Computed values

InTe [#194] by AMSET without the carriers' screening of phonons (r2SCAN's bands fitted to HSE06's, with spin-orbit coupling) → Seebeck coefficient calculated with AMSET at 600 K and a hole concentration of 10¹⁹ cm⁻³ 269 uV/K, inverse hole lifetime due to polar phonons in the impurity-free crystal at 600 K 71.0 per ps, fraction of hole scattering due to polar phonons in the pure crystal at 600 K 88 %